DFT results

| Formula | Space group | Case | Functional | Density of states within about 0.4 eV of the Fermi energy [states/eV per atom] |
|---|---|---|---|---|
| orthorhombic FrGaP | #71 | neutral Fr vacancy, cell size N$_{atoms}$ = 30 | r2SCAN+SOC | 0.209 |
| rhombohedral MoB$_2$ | - | substitutional Ga on the Mo site, substituted fraction x = 1/8 | r2SCAN+SOC | 0.225 |
| monoclinic HfCr$_3$ | #12 | substitutional Ti on the Hf site (16-fold site), substituted fraction x = 1/9 | vdW-DF-C09 | 0.812 |
| trigonal Co$_2$AlGe$_2$ | #164 | - | BEEF-vdW | 0.426 |